Within vdW-DF2, tetragonal Pt4AuZn3 [I4/mmm, No. 139] (remark: doubtful: it includes the strain energy of another functional's geometry) is found to have an energy of formation of -0.38 eV/atom. tetragonal AgIn5 [P4/mmm, No. 123] was studied in HSE06 hybrid DFT (remark: doubtful: it includes the strain energy of another functional's geometry), where its energy of formation equals 0.01 eV/atom. trigonal PbGe13Si2 [P3m1, No. 156] was studied in AM05 (remark: doubtful: it includes the strain energy of another functional's geometry), where its energy of formation equals 0.08 eV/atom. trigonal CoNi2 [P-3m1, No. 164] was studied in WC, where its energy of formation equals 0.00 eV/atom.